At the Boltzmann equation in r2SCAN+rVV10 level, InS3Si (P-31m) shows a share of the lattice thermal conductivity that is tunnelling between modes at 300 K by the Boltzmann equation in r2SCAN of 2.68 %, a ratio of the best direction's lattice thermal conductivity to the worst's at 300 K by the Boltzmann equation in r2SCAN of 3.23, a lattice thermal conductivity in its worst direction at 300 K by the Boltzmann equation in r2SCAN of 2.12 W/(m K), a mean width of the phonons, as a share of their frequency, at 300 K by the Boltzmann equation in r2SCAN of 1.87 % and a mean lattice thermal conductivity at 300 K by the Boltzmann equation in r2SCAN of 5.27 W/(m K).